{"compound": "α-aluminium oxide", "space_group": "No. 167", "system": "lithium on the aluminum site, defect charge -2, C3 point symmetry", "method": "r2SCAN", "mean separation of the defect's lithium atom from 3 neighbouring oxygen atoms [Å]": 1.910, "total spin moment m_spin [μ_B]": 0}
{"compound": "beta-Ga2O3", "space_group": "C2/m", "system": "Li on Ga's site, charge +1, at a 4-fold site of Ga, Cs symmetry", "method": "HSE06 at r2SCAN's lattice", "remark": "the ground state's spin is unsure", "mean separation of the defect's lithium atom from 3 neighbouring oxygen atoms [Å]": 1.878}